{"compound": "InAuSb2", "space_group": "P3m1", "system": "using the InGaSb2 cell parameters", "method": "DFT-LDA", "density of states within about 0.2 eV of the Fermi level [states/eV per atom]": 0.815, "mean Fermi velocity [10⁵ m/s]": 4.580}